Computed values

substrate-free HfO2 film with a thickness of 6 cation layers, cut parallel to the (001) plane of the polar Pca21 crystal, polar axis c, 1×2 cell, with 1 × (F⁻ added on the positive face and O replaced by F on the negative face) per 52 Å² cell / r2SCAN+rVV10 (remark: the same calculation in HSE06 missed its lab check; the k-mesh can miss a band edge) / ionisation energy (from the bulk band edge, polarization's positive face) 8.30 eV / ionisation energy (from the bulk band edge, polarization's negative face) 8.54 eV
substrate-free Hf0.5Zr0.5O2 film with a thickness of 3 cation layers, cut parallel to the (111) plane of the polar Pca21 crystal, polar axis c, Hf and Zr in alternate planes, with 4 H2O taken up on each face and 1 × (H⁺ taken off on the positive face and H⁺ added on the negative face) per 45 Å² cell / HSE06 on r2SCAN+rVV10 geometries (remark: this method missed its lab check; some molecules are loosely bound and turn easily; sensitive to the arrangement of H; the k-mesh can miss a band edge) / ionisation energy (from the bulk band edge, polarization's positive face) 6.99 eV / ionisation energy (from the bulk band edge, polarization's negative face) 6.09 eV
free-standing (100) slab of nonpolar orthorhombic (Pbcn) ZrO2 with 6 cation layers, indexed on a 5.0 × 5.6 × 5.2 Å cell, with 1 H2O taken up on each face per 29 Å² cell / r2SCAN+rVV10 (remark: the same calculation in HSE06 missed its lab check; the Pbcn crystal isn't quite a minimum; sensitive to the arrangement of H; the k-mesh can miss a band edge) / ionisation energy (from the bulk band edge, mean of both faces) 7.25 eV